DFT results

Q: What does r2SCAN+rVV10 give for Sn2Zn2SbAs3 (C2)?
A: The enthalpy of formation is -0.19 eV/atom.

Q: What does r2SCAN+rVV10 give for Rb3Na(TeO3)2 (P-3)?
A: The enthalpy of formation is -1.64 eV/atom.

Task: estimate the r2SCAN result for Zr3HfN (Pmn2_1).
Answer: enthalpy of formation -0.82 eV/atom

Q: What does r2SCAN+rVV10 give for Bi4YRb5Te2Se8 (R-3m)?
A: The enthalpy of formation is -1.06 eV/atom.

Task: estimate the r2SCAN result for Ti29N31 (P4/mmm).
Answer: enthalpy of formation -1.86 eV/atom

Q: What does r2SCAN+U+rVV10 give for SnCu3Tl2O6 (P-3m1)?
A: The enthalpy of formation is -1.06 eV/atom.

Q: What does r2SCAN give for InCuCoNb (F-43m)?
A: The enthalpy of formation is -0.01 eV/atom.

Q: What does r2SCAN give for Ba20Bi3Sc8O28 (Pmmm)?
A: The enthalpy of formation is -3.00 eV/atom.

Q: What does r2SCAN+D4 give for Lu2TaS6 (P-31m)?
A: The enthalpy of formation is -1.59 eV/atom.

Q: What does r2SCAN give for Cu22MgCa6 (Fm-3m)?
A: The enthalpy of formation is -0.09 eV/atom.

Q: What does r2SCAN give for Nb3InO6 (P-62m)?
A: The enthalpy of formation is -2.32 eV/atom.

Task: estimate the r2SCAN+rVV10 result for Cd13Mg4Sr7As16 (P3m1).
Answer: enthalpy of formation -0.79 eV/atom